Calculated properties

According to r2SCAN, Cu10In7 (space group C2/m) has a magnetization M of 0.00 μB/atom.

According to an independent-particle absorption spectrum (r²SCAN+rVV10, shifted to HSE06's gap), terbium disulfide (space group P2<sub>1</sub>/c) (gap: HSE06, wavelength: 633, thickness: 500) (remark: 4f levels left out) has a calculated absorption onset relative to the band gap of 1.63 eV, an index of refraction at 633 nm of 3.18 and a Δn(633 nm) of 0.723.

According to r2SCAN, CuIn<sub>3</sub>P<sub>2</sub>S<sub>2</sub> (space group P-4m2) has an elastic shear modulus of 30 GPa and a Young's modulus of 78 GPa.

According to r²SCAN+U, BaMn<sub>2</sub>O<sub>4</sub> (space group Pbcm) has a bulk modulus K of 82 GPa.

According to r²SCAN+rVV10, Th<sub>3</sub>IrTe<sub>2</sub> (space group P4/mmm) has a volume of 26.5 Å^3/atom.

At the r2SCAN level, BaSr<sub>2</sub>MgSi<sub>2</sub>O<sub>8</sub> (space group P-3m1) shows a bulk modulus K of 110 GPa.

At the r²SCAN+rVV10 level, Sc4In2O9 (space group P-3c1) shows an elastic shear modulus of 80 GPa and a Young's modulus of 209 GPa.

At the r2SCAN level, Ag<sub>2</sub>MgSnS<sub>4</sub> (space group P-42m) shows a phonon thermal conductivity κ<sub>ph</sub> in the direction where it is highest, from the Boltzmann equation with r2SCAN at 300 K of 1.22 W/m·K.